Computed values

Calculations on a (100)-oriented surface of IrO4Ru in Cmmm, no. 65 (top layer O, then RuIrO2) with r2SCAN meta-GGA yield an outer atoms move out from slab middle (O) of -0.03 Å.

With r2SCAN meta-GGA, we obtain for a (100)-oriented surface of N5Y4Zr in I4/m, no. 87 (top layer half a layer of ZrN, then YN) an outer atoms move out from slab middle (Zr) of -0.19 Å and an outer atoms move out from slab middle (N) of -0.07 Å.

With r2SCAN+rVV10, we obtain for a (0001)-oriented surface of Bi2SbTe3 in P-3m1, no. 164 (top layer Te, then Bi, Te, Bi, Te and Sb) an outer atoms move out from slab middle (Te) of 0.00 Å.

With r2SCAN+rVV10, we obtain for a (001)-oriented surface of AgAsIn2S2 in I-4m2, no. 119 (top layer half a layer of Ag, then S) an outer atoms move out from slab middle (Ag) of -1.19 Å.

Calculations on a (001)-oriented surface of Bi2CaF12 in P-1, no. 2 (top layer F, then F and BiF) with r2SCAN+rVV10 yield an outer atoms move out from slab middle (F) of 0.02 Å.

Calculations on the (001) surface of ZrVO4 in P2/c (ending in O over O and ZrV) with r2SCAN+U yield an outer atoms move out from slab middle (O) of -0.06 Å.

With r2SCAN meta-GGA, we obtain for a (100)-oriented surface of FeGeMn in Pmmn, no. 59 (top layer FeGeMn, then FeGeMn) an outer atoms move out from slab middle (Mn) of -0.19 Å, an outer atoms move out from slab middle (Fe) of -0.14 Å and an outer atoms move out from slab middle (Ge) of 0.14 Å.

With r2SCAN+U, we obtain for a (0001)-oriented surface of apatite-type Ba5FMn3O12 (top layer half a layer of Ba, then 3 O) an outer atoms move out from slab middle (Ba) of -0.20 Å.

With r2SCAN meta-GGA, we obtain for the (11-3) surface of NaNd2OsO6 in P21/c (ending in O over 2 O) an outer atoms move out from slab middle (O) of -0.18 Å.

With r2SCAN meta-GGA, we obtain for the (10-11) surface of ilmenite-type CuVO3 in R-3 (ending in O over Cu) an outer atoms move out from slab middle (O) of -0.04 Å.

With r2SCAN meta-GGA, we obtain for a (10-1)-oriented surface of F7SrTa in P21/m, no. 11 (top layer F, then 2 F) an outer atoms move out from slab middle (F) of -0.19 Å.

With r2SCAN meta-GGA, we obtain for a (01-12)-oriented surface of CsH3Mg in R-3m, no. 166 (top layer half a layer of H, then Cs) an outer atoms move out from slab middle (H) of -0.18 Å.

Calculations on a (011)-oriented surface of CHf3N2 in Immm, no. 71 (top layer half a layer of Hf, then N, Hf and C) with r2SCAN meta-GGA yield an outer atoms move out from slab middle (Hf) of -0.17 Å.

Calculations on a (10-10)-oriented surface of CuPtSn2 in P-3m1, no. 164 (top layer Sn, then PtCu) with r2SCAN meta-GGA yield an outer atoms move out from slab middle (Sn) of -0.13 Å.

With r2SCAN+U, we obtain for a (010)-oriented surface of Fe2GeO5 in P-1, no. 2 (top layer Fe2O4, then FeGe2O4) an outer atoms move out from slab middle (O) of 0.00 Å.

With r2SCAN+U, we obtain for the (10-10) surface of SrNiF6 in R-3m (ending in F (out of 3 F) over 2 F (out of 3 F) and SrNi) an outer atoms move out from slab middle (F) of -0.02 Å.